With r²SCAN+rVV10, we obtain for trigonal hafnium tin platinum sulfide HfSnPtS6 [P312, #149] a mean atomic volume of 22 Å³ per atom.
Calculations on the (100) surface of K2CaBr4 [C2/m] (18.3 Å film) with r²SCAN+D3(BJ)-ATM yield a calculated direct gap E_g,dir of 4.987 eV.